Calculated properties

## gas-phase dissociative electron attachment e⁻ + MgHEt → MgH⁻ + C2H5
B2GP-PLYP-D3(BJ)//ωB97X-D3(BJ) results
remark: not checked against measurements
0 K thermochemical threshold energy: 1.64 eV